First-principles data

| Compound | Symmetry | Case | Theory | Work function [eV] |
|---|---|---|---|---|
| BaPtPdAl2 | Cmme | (110) surface, 8.9 Å film | r²SCAN | 3.22 |
| Ta3W2Mo3 | Immm | (010) surface, 11.2 Å film | TASK | 4.41 |